Within HSE06 on r2SCAN+rVV10 geometries, a free-standing (001) film of 6 cation layers cut from tetragonal (P42/nmc) Hf0.5Zr0.5O2 (indexed on a 3.6 × 3.6 × 5.2 Å cell, Hf and Zr in alternate planes, with 2 × (O replaced by 2 F) on each face per 26 Å² cell) (remark: not checked against measurements; it may have no barrier to the lower form; only metastable; the k-mesh can miss a band edge) is found to have an electron affinity from the bulk CBM, averaged over both surfaces of 3.57 eV.